Computed values

| formula | symmetry | system | theory | remark | result |
|---|---|---|---|---|---|
| RuO4 adsorbed on bare W(110) | - | coverage 0.88 per nm², reacted: split into Ru (on W) and 4 × O (on W), 4 Ru-O bonds opened | rev-vdW-DF2 | the same calculation in r2SCAN+rVV10 missed its lab check; other products may be lower | ΔE_ads, reactive, from the gas phase (exothermic < 0) -13.35 eV |
| gaseous ReF3 | - | name: rhenium trifluoride | ωB97X-D3(BJ) | - | harmonic wavenumber of normal mode 1 of 6 in order of increasing frequency 170 cm^-1; harmonic wavenumber of normal mode 2 of 6 in order of increasing frequency 172 cm^-1; harmonic wavenumber of normal mode 3 of 6 in order of increasing frequency 173 cm^-1; harmonic wavenumber of normal mode 4 of 6 in order of increasing frequency 731 cm^-1; harmonic wavenumber of normal mode 5 of 6 in order of increasing frequency 731 cm^-1; harmonic wavenumber of normal mode 6 of 6 in order of increasing frequency 735 cm^-1 |
| ZnInGaO4 | R3m | vanadium (V, which isn't a vacancy) on Zn's site | G0W0 from r2SCAN + r2SCAN relaxation energies | less sure for a partly filled d or f shell; an unsure finite-size correction; the host's gap may be too narrow; not converged with the cell's size; not checked against measurements | (3+/2+) defect level above the top of the valence band 2.02 eV |
| gaseous In(NH3)⁺ | - | singlet, cation of: ammineindium | ωB97X-D3(BJ) | - | vibrational zero-point energy 1.018 eV; minimum harmonic frequency ω_min 244 cm^-1; highest harmonic vibrational frequency 3572 cm^-1 |
| hydroxylated α-Al2O3(1-102) with terminal and bridging OH densities of 4.1 and 4.1 nm⁻² | - | band of the Al-O stretch of OH bonded to Al (mixed with the motion of the slab's own bonds; 5 modes per cell), cell covering 1.2 square nanometres | GGA-PBEsol | not checked against measurements | infrared intensity per cell for polarization perpendicular to the surface 130 km/mol |
| H2 on a C54 TiSi2(131) surface terminated by both Si and Ti atoms (indexed with a < b < c) | - | - | rev-vdW-DF2 | this method missed its lab check | surface binding energy of the adsorbate, Eb (negative if bound) -0.39 eV |
| amorphous multicomponent oxide with In, Ga and Zn cations in a mole ratio of 1:3:2 | - | O atom (bonded to 2 Ga and 1 Zn; 3.54 Å from the defect) at interstitial H (charge -1; as a hydroxyl; nearest metals Ga at 2.4 Å, Zn at 2.5 Å, Zn at 2.5 Å, Zn at 2.7 Å and Ga at 2.7 Å) | r²SCAN | not checked against measurements; a learned potential made the glass; metals trap two of the electrons, and in HSE06 such forms are almost never as stable as charge +1; includes a lasting rearrangement of the glass; without the cell's charged background, about 0.2 eV higher per unit of positive charge; with the core hole its sign may differ | O 1s BE shift (initial state only) vs. mean O BE of the defect-free film 0.13 eV; ΔEB(O 1s, initial state) with respect to the same site in the defect-free cell 0.25 eV |
| 180° polarization domain wall on (21-30) in wurtzite-structure Ga0.630Sc0.370N | - | an IDB* broken by a kink at every 2.5 cells, which steps forward by shifting these kinks along, for one random draw of 216 sites with no configurational averaging | LDA on r2SCAN+rVV10 geometries | not checked against measurements | domain wall energy 221 mJ/m² |
| elementary step CH3C(O)NC* + * → CH3CO* + CN* on Ir(111) | - | - | optB88-vdW//rev-vdW-DF2 | not checked against measurements | ΔE_rxn (species adsorbed separately) 0.30 eV |
| gas-phase dissociation MoCp(allyl)(CO)2 → MoCp(CO)2 + allyl | - | - | ωB97M-V//ωB97X-D3(BJ) | not checked against measurements | bond strength (BDE, 0 K) 3.37 eV |
| amorphous ternary oxide containing indium and gallium in a mole ratio of 1 to 1 | - | Ga atom (bonded to 4 O; 3.12 Å from the defect) at interstitial H (charge +1; as a hydroxyl; nearest metals Ga at 2.4 Å, In at 2.7 Å, In at 2.8 Å, Ga at 3.1 Å and Ga at 3.3 Å) | HSE06 on r2SCAN geometries | such values missed their lab check; a learned potential made the glass | ⁷¹Ga NMR quadrupolar coupling parameter C_Q 7.6 MHz |
| gaseous AuCl(PH3)⁺ | - | doublet, cation of: chloro(phosphine)gold | ωB97X-D3(BJ) | - | distance between the gold and chlorine atoms 2.270 Å; distance between the gold and phosphorus atoms 2.296 Å; θ(Cl–Au–P) 179 deg |
| Ti in place of one Al atom 2.3 Å below the Al-terminated θ-CuAl2(001) surface | - | - | rev-vdW-DF2 | this method missed its lab check on pure metals | E_f(Ti_Al) with respect to solid Ti and Al -0.16 eV; E_seg (vs. equivalent site 4.7 Å deep, negative when this site is preferred) 0.14 eV |
| oxygen vacancy near the a-Al2O3/a-In3GaZn2O8 interface | - | a-Al2O3 side, 3.2 Å from interface 2, site with 3 Al nearest neighbors | HSE | one site in one model | total spin moment in charge state +2 0.00 μB; nearest Al–Al spacing across the vacancy for q = +2 3.03 Å |
| B4 ZnO | - | (N(O)–V(O)) defect complex, charge -1, Cs symmetry, local vibrational mode: the 2nd highest of 3, mainly a stretch of Zn-N | r²SCAN | its lab check passed, but had no case like this | harmonic wavenumber ν̃ 636 cm^-1; harmonic LVM frequency (defect nitrogen as ¹⁵N instead of ¹⁴N) 618 cm^-1 |
| M-phase (P21/c) ZrO2 (111) film with 8 layers of metal ions and vacuum on both sides | - | H2O adsorbed on both faces, 4 per 49 Å² on each | r2SCAN+rVV10 | not checked against measurements | in-plane surface stress τ in the direction of the 7.33 Å cell vector (positive in tension) 1.25 N/m; surface stress τ transverse to the 7.33 Å unit-cell edge (τ > 0 tensile) -0.59 N/m; absolute shear surface stress along the 7.33 Å lattice vector 0.38 N/m |